DFT results

## V4Ni (C2/m), +3% biaxial strain in the (001) plane, other dimensions held
MEAM (force field) results
strain energy E_s: 28.34 meV per atom
mean biaxial stress (tension positive): 10.84 GPa

## S1 Se1 Sn2 (#12)
r2SCAN results
ρ: 5.590 g/cc
average nearest-neighbor distance: 2.930 Å
unit cell dimension a: 13.90 Å
b-axis lattice constant: 4.182 Å
unit-cell parameter c: 7.228 Å
β angle of the conventional unit cell: 99.82 °

## C1 Ge1 Si10 (#156)
r2SCAN results
volume: 18.7 A^3/atom

## Co6 Ga1 Sn4 Zn1 (#191)
PET-OMat-S (machine-learned potential) results
lowest zone-center optical phonon frequency (negative if imaginary): 53.56 cm⁻¹